Computed values

Task: estimate the PBEsol result for the band of the bend of OH bonded to Si (the higher in wavenumber of 2 such; one mode per cell) at the reacting site after the step O-H* + SiMe3(OEt) → O-SiMe2(OEt)* + CH4 on amorphous SiO2 surface model (OH coverage = 4.1 nm⁻²) (A_cell = 1.5 nm²) (remark: not checked against measurements; one small patch, and a learned potential made the glass; the product may have lower forms; rough, from few k-points).
Answer: integrated IR absorption intensity per cell, summed over both in-plane polarisations 140 km/mol

Q: What does rev-vdW-DF2 give for the band of the rock of SiH2 bonded to Cl and Ge (one mode per cell) at the reacting site after the step SiH3Cl(g) → SiH2Cl* + H* (at the two atoms of one dimer (bare Si and bare Ge)) on clean Si(001)-2×1 (2.4 nm² cell) (remark: not checked against measurements; the product may have lower forms)?
A: The per-cell infrared absorption intensity for light polarized normal to the surface is 1.6 km/mol.

Task: estimate the PBEsol result for the band of the bend of SiH bonded to two Ge and Si (4 modes per cell) at the reacting site before the step H* + H* → H2(g) (at the two atoms of one dimer (Si-H and Si-H)) on otherwise clean Si0.25Ge0.75(001)-2×1 (A_cell = 2.5 nm²) (remark: not checked against measurements).
Answer: per-cell infrared absorption intensity for light polarized normal to the surface 0.4 km/mol

Q: What does rev-vdW-DF2 give for the band of the umbrella of CH3 bonded to O (one mode per cell) at the reacting site before the step OMe* + H* → MeOH (earlier: MeOH dissociates at a bond to H) on uncovered (111) face of iridium (A_cell = 1.0 nm²) (remark: not checked against measurements)?
A: The per-cell infrared absorption intensity for light polarized normal to the surface is 1.5 km/mol.

Q: What does PBEsol give for the band of the bend of NH bonded to two Si (the higher in wavenumber of 2 such; 2 modes per cell) at the reacting site before the step N-H* + MoF6 → N-MoF5* + HF on β-Si3N4(0001) with 6.0 NH2/nm² and 6.0 NH/nm² (A_cell = 1.5 nm²) (remark: not checked against measurements; other bonds also changed, which the equation doesn't show)?
A: The per-cell infrared absorption intensity for light polarized normal to the surface is 21 km/mol.

Q: What does rev-vdW-DF2 give for the band of the bend of SiH bonded to three Ru (mixed with the antisymmetric stretch of H bonded to Ru and Si; symmetric stretch of H bonded to Ru and Si; the higher in wavenumber of 2 such; one mode per cell) at the reacting site before the step SiH3* → SiH2* + H* (earlier: SiH4 dissociates at its bond to H) on bare Ru(0001) (1.0 nm² cell) (remark: not checked against measurements; other bonds also changed, which the equation doesn't show)?
A: The per-cell infrared absorption intensity for light polarized normal to the surface is 0.0 km/mol.

Task: estimate the PBEsol result for the band of the bend of OH bonded to Ga and In (the 4th highest in wavenumber of 4 such; one mode per cell) at the reacting site before the step O-H* + MoO2Cl2 → O-MoO2Cl* + HCl on amorphous InGaZnO4 surface model (OH coverage = 6.9 nm⁻²) (A_cell = 1.2 nm²) (remark: not checked against measurements; one small patch, and a learned potential made the glass; less sure, as it couples to atoms that were held; rough, from few k-points).
Answer: integrated IR absorption intensity per cell, summed over both in-plane polarisations 52 km/mol

Task: estimate the PBEsol result for the band of the skeletal bend at CH bonded to two C and three Mo (the 3rd highest in wavenumber of 5 such; one mode per cell) at the reacting site after the step Pt(MeCp)Me3 → Pt(MeCp)Me2* + Me* on uncovered (110) face of molybdenum (A_cell = 1.1 nm²) (remark: not checked against measurements; other bonds also changed, which the equation doesn't show; the product may have lower forms).
Answer: per-cell infrared absorption intensity for light polarized normal to the surface 0.4 km/mol